First-principles data

| crystal | case | method | remark | ²⁷Al isotropic hyperfine coupling constant [MHz] | ²⁷Al anisotropic hyperfine constant b (A∥ = a + 2b) [MHz] |
|---|---|---|---|---|---|
| wurtzite AlN | S–Mg defect pair (S(N)–Mg(Al)), charge +1, spin 1/2, about Cs symmetry, nucleus: Al with 4 N at 1.87 to 1.90 Å, 4.63 Å from the atom with the most spin, mean of 2 alike | HSE06 | the isotropic part lacks core polarization | -1.60 | 1.11 |